Crystal, Symmetry, Theory, Mean Bader basin volume (Ba) [Å³], Mean Bader basin volume (Ge) [Å³], Mean Bader basin volume (O) [Å³]
Ba2GeO4, "Pnma, #62", r2SCAN, 26.8, 8.6, 18.7